DFT results

r²SCAN gives tetragonal Ir2VSn (space group I4/mmm, no. 139) a mass per unit volume of 14.98 g/cc, an energy relative to the most stable decomposition products of 133 meV/atom, an E_coh of 5.89 eV per atom and a DOS at the Fermi level of 0.72 per eV per atom. r2SCAN+rVV10 predicts that Cu2CdSnSe3S (space group Cm) has a mass per unit volume of 5.58 g/cc, an energy relative to the most stable decomposition products of 15 meV/atom and an E_coh of 3.47 eV per atom. r²SCAN predicts that Ru2Ir (space group Cmcm) has a mass per unit volume of 15.92 g/cc, an energy relative to the most stable decomposition products of -1 meV/atom, an E_coh of 6.61 eV per atom and a DOS at the Fermi level of 0.78 per eV per atom. r²SCAN gives monoclinic NbPO4 (space group C2/c, no. 15) a mass per unit volume of 4.70 g/cc and an E_coh of 5.80 eV per atom. r²SCAN gives Fe2NiB (space group I-4) a mass per unit volume of 7.79 g/cc, an energy relative to the most stable decomposition products of 61 meV/atom, an E_coh of 5.20 eV per atom and a DOS at the Fermi level of 0.60 per eV per atom. r²SCAN gives triclinic Sr14Nb12O42N (space group P1, no. 1) (no spin) a mass per unit volume of 5.55 g/cc, an E_coh of 6.40 eV per atom and a DOS at the Fermi level of 0.061 per eV per atom. r²SCAN predicts that monoclinic W3Al2Si4 (space group C2, no. 5) has a mass per unit volume of 9.54 g/cc, an energy relative to the most stable decomposition products of -1 meV/atom, an E_coh of 5.80 eV per atom and a DOS at the Fermi level of 0.37 per eV per atom. r²SCAN predicts that KI (space group Fm-3m) has a mass per unit volume of 3.09 g/cc, an energy relative to the most stable decomposition products of -274 meV/atom and an E_coh of 2.76 eV per atom. In experiments on it, the density is 3.1279 g/cm³ (NaCl structure, 295 K) and the cohesive energy is 2.7 eV per atom. r²SCAN predicts that cubic Gd3MgO (space group Pm-3m, no. 221) has a mass per unit volume of 7.27 g/cc, an energy relative to the most stable decomposition products of 36 meV/atom, an E_coh of 4.57 eV per atom and a DOS at the Fermi level of 0.73 per eV per atom. r²SCAN gives orthorhombic Ti3Rh5 (space group Pbam, no. 55) a mass per unit volume of 9.52 g/cc, an energy relative to the most stable decomposition products of -28 meV/atom, an E_coh of 5.98 eV per atom and a DOS at the Fermi level of 0.49 per eV per atom. r²SCAN predicts that monoclinic Y2Si3O3N4 (space group P21, no. 4) has a mass per unit volume of 4.28 g/cc, an energy relative to the most stable decomposition products of 2 meV/atom and an E_coh of 6.51 eV per atom. r2SCAN+rVV10 predicts that trigonal Li2Pb2S3 (space group P-3m1, no. 164) has a mass per unit volume of 5.67 g/cc, an energy relative to the most stable decomposition products of 98 meV/atom and an E_coh of 3.60 eV per atom. r²SCAN gives triclinic Ca11Mg(O2)6F12 (space group P1, no. 1) a mass per unit volume of 3.19 g/cc, an energy relative to the most stable decomposition products of 44 meV/atom and an E_coh of 5.07 eV per atom. r²SCAN predicts that monoclinic Sr3Ir2O7 (space group P2/c, no. 13) has a mass per unit volume of 7.94 g/cc, an energy relative to the most stable decomposition products of 31 meV/atom and an E_coh of 5.32 eV per atom. r2SCAN+U+rVV10 predicts that WMo2O6 (space group P42/mnm) has a mass per unit volume of 7.39 g/cc and an energy relative to the most stable decomposition products of -10 meV/atom. r²SCAN gives rhombohedral MgZrN2 (space group R-3m, no. 166) a mass per unit volume of 5.20 g/cc, an energy relative to the most stable decomposition products of 11 meV/atom and an E_coh of 5.84 eV per atom. r2SCAN+rVV10 gives double perovskite La2MgSnO6 a mass per unit volume of 6.68 g/cc, an energy relative to the most stable decomposition products of -22 meV/atom and an E_coh of 6.23 eV per atom. r2SCAN+rVV10 predicts that monoclinic Pd2Cu5 (space group C2/c, no. 15) has a mass per unit volume of 10.17 g/cc, an energy relative to the most stable decomposition products of 26 meV/atom, an E_coh of 4.30 eV per atom and a DOS at the Fermi level of 0.31 per eV per atom. r²SCAN gives triclinic Au8Sn3 (space group P-1, no. 2) a mass per unit volume of 14.07 g/cc, an E_coh of 3.38 eV per atom and a DOS at the Fermi level of 0.28 per eV per atom. r2SCAN+rVV10 predicts that trigonal AlSiTe3 (space group P-31m, no. 162) has a mass per unit volume of 4.97 g/cc, an energy relative to the most stable decomposition products of -14 meV/atom and an E_coh of 3.52 eV per atom. r²SCAN gives cubic Ca3Ru4Ga4 (space group I-43m, no. 217) a mass per unit volume of 6.02 g/cc, an energy relative to the most stable decomposition products of 14 meV/atom, an E_coh of 4.27 eV per atom and a DOS at the Fermi level of 0.31 per eV per atom. r2SCANh predicts that arsenopyrite-type FeAsTe has a mass per unit volume of 8.06 g/cc. Experimentally, it has a density of 7.98 g/cm³ (arsenopyrite type, 298 K, X-ray density). r²SCAN predicts that cubic Ni2TiSi (space group Fm-3m, no. 225) has a mass per unit volume of 6.78 g/cc, an energy relative to the most stable decomposition products of 109 meV/atom, an E_coh of 5.30 eV per atom and a DOS at the Fermi level of 0.54 per eV per atom. r²SCAN gives tetragonal PdCu2Zn5 (space group I4/mmm, no. 139) a mass per unit volume of 8.84 g/cc, an energy relative to the most stable decomposition products of 15 meV/atom, an E_coh of 2.64 eV per atom and a DOS at the Fermi level of 0.26 per eV per atom.